First-principles data

formula & space group & case & functional & result \\
\hline
F3 Kr1 & P2$_{1}$/c, monoclinic & - & r2SCAN+D3(BJ) & mean distance between the Kr site and its first-shell neighbors 1.880 Å \\
Co21 Ni1 Pt2 & Immm, orthorhombic & at 1.5 GPa & PBEsol & cell parameter a 4.969 Å; b-axis length 7.010 Å; unit-cell parameter c 14.91 Å; D$_{calc}$ 10.79 g/cm3; average distance from each atom to its closest neighbor 2.453 Å; distance from nickel to the closest atom in its first coordination shell 2.427 Å \\
Al1 Ga3 S1 Se3 & P3m1, trigonal & +0.75% biaxial strain in the (0001) plane & r2SCAN+D3(BJ) & calculated minimum direct band gap 1.512 eV \\
InB3N4 & Amm2 & - & mTASK & directional harmonic mean hole mass ⟨1/m$_{h}$*⟩⁻¹ 0.668 m0 \\